Formula, System, Theory, Remark, E_elec(products) − E_elec(reactants) [eV], "Thermodynamic driving force as ΔG of reaction at 200 °C, each gas at 1 bar [eV]", "Thermodynamic driving force as ΔG of reaction at 300 °C, each gas at 1 bar [eV]", "Thermodynamic driving force as ΔG of reaction at 400 °C, each gas at 1 bar [eV]"
reaction IrCl(CO)3(g) + 3/2 HCHO(g) → Ir(s) + 9/2 CO(g) + H2(g) + HCl(g), -, rev-vdW-DF2, "this method missed its lab check, putting depositions too far uphill", 2.55, -0.37, -0.90, -1.42
reaction Ru(CH2CHCHCH2)(PhEt)(g) + 13/2 HCHO(g) → Ru(s) + 6 C2H2(g) + 13/2 CO(g) + 17/2 H2(g), PhEt: ethylbenzene, optB88-vdW//rev-vdW-DF2, "this method missed its lab check, putting depositions too far uphill", 15.95, 4.71, 2.79, 0.86
conversion of gaseous RhH(PF₃)₄ + 1/8 (CH₃)₃CNH₂ into solid rhodium and the gaseous by-products 4 PF₃ + 1/2 CH₄ + 1/8 NH₃, -, optB88-vdW//rev-vdW-DF2, "this method missed its lab check, putting depositions too far uphill", 1.52, -1.28, -1.81, -2.34
reaction MoO2Br2(g) + 3/2 N2H4(g) → Mo(s) + 3/2 N2(g) + 2 HBr(g) + 2 H2O(g), -, rev-vdW-DF2, "this method missed its lab check, putting depositions too far uphill", 0.31, -2.00, -2.41, -2.81